At the DFT-r2SCAN level, hexagonal InCr<sub>4</sub>GeC<sub>2</sub> (P-6m2) shows a Ge 4s PDOS per atom integrated over occupied states of 1.5, a Ge 4s-band center vs. E<sub>F</sub> (occupied states) of -8.89 eV, a Ge 4p PDOS per atom integrated over occupied states of 2.8, a Ge 4p-band center vs. E<sub>F</sub> (occupied states) of -3.56 eV, a C 2p PDOS per atom integrated over occupied states of 3.3 and a C 2p-band center vs. E<sub>F</sub> (occupied states) of -4.53 eV. According to DFT-r2SCAN, tetragonal Ga<sub>8</sub>Cu (I4/mmm) has a Cu 3d PDOS per atom integrated over occupied states of 9.7, a Cu 3d-band center vs. E<sub>F</sub> (occupied states) of -3.28 eV, a Ga 4s PDOS per atom integrated over occupied states of 1.2, a Ga 4s-band center vs. E<sub>F</sub> (occupied states) of -5.40 eV, a Ga 4p PDOS per atom integrated over occupied states of 1.9 and a Ga 4p-band center vs. E<sub>F</sub> (occupied states) of -4.58 eV. According to r2SCAN shifted to the HSE06 gap, tetragonal Pd<sub>2</sub>Rb<sub>3</sub>F<sub>7</sub> (I4/mmm) has an E<sub>onset</sub> (direct absorption, α = 1/μm) of 3.96 eV, a computed offset of the absorption onset above the band gap of 0.17 eV, an E<sub>onset</sub> (direct absorption, α = 10/μm) of 3.96 eV, an absorption coefficient at 589 nm from direct transitions of 0.00 per μm and a maximum theoretical PV efficiency for a 0.5-micrometer-thick absorber (direct absorption only) of 0.0 %. At the DFT-HSE06 level, V(SH)S (P21/m) shows a computed E<sub>gap</sub> of 1.6 eV. According to r2SCAN+rVV10, monoclinic GaTl<sub>5</sub>I<sub>6</sub> (C2/m) has an E_above_hull of 50 meV per atom, an E<sub>coh</sub> of 2.59 eV/atom, a calculated density of 6.30 g/cm3 and a formation energy E<sub>f</sub> calculated with spin–orbit coupling (SOC) of -0.557 eV/atom. At the DFT-r2SCAN level, tetragonal Zn<sub>3</sub>Co<sub>4</sub>Ta (I4/mmm) shows a computed E<sub>gap</sub> of 0.0 eV. At the DFT-r2SCAN level, monoclinic Ga<sub>5</sub>Ag<sub>2</sub>Mg<sub>5</sub> (C2/m) shows a silver electric field gradient (V<sub>zz</sub>) of 6.58 ×10²¹ V/m² and an EFG asymmetry parameter η at the Ag site of 0.11. According to DFT-r2SCAN, cubic SnTi<sub>3</sub> (Pm-3m) has a formation energy per atom of -0.3 eV/atom. According to DFT-r2SCAN, rhombohedral Pt<sub>7</sub>Rh<sub>2</sub>La<sub>3</sub> (R-3m) has a volume-normalised absorption cross-section of a small spherical particle in water over 400–700 nm of 14 μm²/μm³ and a volume-normalised absorption cross-section of a small spherical particle in water over 700–1350 nm of 3.7 μm²/μm³. At the DFT-r2SCAN level, monoclinic Na<sub>2</sub>Si<sub>3</sub>P<sub>3</sub> (C2/m) shows an energy offset between the first and second valence bands of 0.04 eV. At the r2SCAN+rVV10 level, rhombohedral CaTl<sub>3</sub>Cs<sub>3</sub>Cl<sub>8</sub> (R-3m) shows an effective hole mass parallel to the ab plane of 1.6 m₀ and a c-axis hole effective mass of 3.5 m₀. According to DFT-HSE06, tetragonal ZnCu<sub>4</sub>S<sub>4</sub> (I-42m) has a computed E<sub>gap</sub> of 0.0 eV. According to DFT-r2SCAN, orthorhombic Ir<sub>8</sub>Y<sub>3</sub>B<sub>6</sub> (Fmmm) has a plasma energy of 2.55 eV, an rms band velocity at the Fermi level of 4.69 ×10⁵ m/s, a ρ<sub>0λ</sub> product of 37.2 ×10⁻¹⁶ Ω m², a plasma frequency along the direction where it is lowest of 1.49 eV, a maximum plasma frequency of 3.32 eV and a ρλ product along the best axis of 21.6 ×10⁻¹⁶ Ω m². At the DFT-r2SCAN level, tetragonal AgCu<sub>7</sub> (P4/mmm) shows a formation energy per atom of 0.1 eV/atom. At the r2SCAN+rVV10 level, cubic PaCs<sub>2</sub>At<sub>6</sub> (Fm-3m) shows an atomic volume of 50 A^3/atom. At the r2SCAN+rVV10 level, triclinic PbC<sub>2</sub>O<sub>4</sub> (P-1) shows a bulk modulus B<sub>0</sub> of 32 GPa. At the r2SCAN+U level, cubic PuPa<sub>3</sub>O<sub>8</sub> (Pm-3m) shows an atomic volume of 14 A^3/atom. According to r2SCAN+rVV10, rhombohedral Ge<sub>3</sub>Te<sub>4</sub> (R-3m) has a partial DOS of Ge 4s states at E<sub>F</sub> per eV and Ge atom of 0.30, a partial DOS of Ge 4p states at E<sub>F</sub> per eV and Ge atom of 0.12, a partial DOS of Te 5s states at E<sub>F</sub> per eV and Te atom of 0.010 and a partial DOS of Te 5p states at E<sub>F</sub> per eV and Te atom of 0.72. According to DFT-HSE06, tetragonal Rh<sub>2</sub>MgSi<sub>2</sub> (I4/mmm) has a computed E<sub>gap</sub> of 0.0 eV. At the DFT-r2SCAN level, La2NiPt4Ga3 (P-4m2) shows a formation energy per atom of -1.0 eV/atom. At the DFT-r2SCAN level, monoclinic ZrSc<sub>5</sub>N<sub>6</sub> (C2/m) shows a width of the photon-energy range with hyperbolic dispersion of 0.00 eV and an average interband ε₂ between 800 and 2500 nm of 0.15. According to DFT-r2SCAN, pirquitasite (SnZnAg<sub>2</sub>S<sub>4</sub>) (I-4) has a single-crystal elastic constant C11 of 77.5 GPa, a single-crystal elastic constant C12 of 55.8 GPa, a single-crystal elastic constant C13 of 54.3 GPa, a single-crystal elastic constant C33 of 71.2 GPa, a single-crystal elastic constant C44 of 22.1 GPa and a single-crystal elastic constant C66 of 27.6 GPa. According to r2SCAN+rVV10, monoclinic EuGeBr<sub>4</sub> (C2) has a Eu 5d PDOS per atom integrated over occupied states of 1.1, a Eu 4f PDOS per atom integrated over occupied states of 7.0, a europium 4f band centre (filled states only, valence band top at zero) of -0.11 eV, a Ge 4s PDOS per atom integrated over occupied states of 1.8, a germanium 4s band centre (filled states only, valence band top at zero) of -8.33 eV and a Ge 4p PDOS per atom integrated over occupied states of 1.6. According to DFT-r2SCAN, monoclinic BePbGeO<sub>4</sub> (Cm) has an E_above_hull of 19 meV per atom, an E<sub>coh</sub> of 5.13 eV/atom, a calculated density of 6.18 g/cm3 and a formation energy E<sub>f</sub> calculated with spin–orbit coupling (SOC) of -1.964 eV/atom. At the r2SCAN+rVV10 level, RaTeSe2 (Pm) shows an ε<sub>1</sub> at 633 nm of 2.1 and an absorptive part ε<sub>2</sub> of the complex permittivity for 633 nm light of 5.2. At the DFT-r2SCAN level, orthorhombic Rh<sub>2</sub>GeSb (Pmc2<sub>1</sub>) shows an interband part of Im ε(ω) at a photon energy of 3 eV of 15 and an interband part of Im ε(ω) at a photon energy of 5 eV of 12. At the DFT-r2SCAN level, orthorhombic Lu<sub>2</sub>CaS<sub>4</sub> (Pnma) shows an electron effective mass along the b axis of 0.26 m₀, a m<sub>e</sub>*[100] of 0.56 m₀ and a conduction-band effective mass along c of 1.1 m₀. According to DFT-r2SCAN, NdNi2Si2 (#139) has a bulk modulus B<sub>0</sub> of 136 GPa. At the DFT-HSE06 level, trigonal SnAlCaH (P3m1) shows a computed direct gap E<sub>g</sub>^dir of 1.66 eV, a computed energy gap including spin-orbit interaction of 0.74 eV and a computed lowest direct bandgap including spin-orbit interaction of 1.65 eV. According to DFT-r2SCAN, monoclinic GaZn<sub>8</sub>Au<sub>2</sub> (C2/m) has a gallium electric field gradient (V<sub>zz</sub>) of -7.89 ×10²¹ V/m², an EFG asymmetry parameter η at the Ga site of 0.68, a size of the Ga NMR quadrupolar coupling C<sub>Q</sub> of 32.6 MHz and a highest nuclear quadrupole resonance frequency of gallium of 17.5 MHz. At the DFT-r2SCAN level, monoclinic TiCuAgSe<sub>3</sub> (P2<sub>1</sub>/m) shows an electron effective mass along the b axis of 0.76 m₀, an electron effective mass at 3° from [10−1] of 3.1 m₀ and an electron effective mass at 2° from [101] of 7.7 m₀. According to r2SCAN+rVV10, Ag3ReBr6Cl2 (C2/m) has a rhenium electric field gradient (V<sub>zz</sub>) of 2.92 ×10²¹ V/m², an EFG asymmetry parameter η at the Re site of 0.89, a size of the Re NMR quadrupolar coupling C<sub>Q</sub> of 137 MHz, a highest nuclear quadrupole resonance frequency of rhenium of 36.8 MHz, a chlorine electric field gradient (V<sub>zz</sub>) of -13.5 ×10²¹ V/m² and an EFG asymmetry parameter η at the Cl site of 0.58.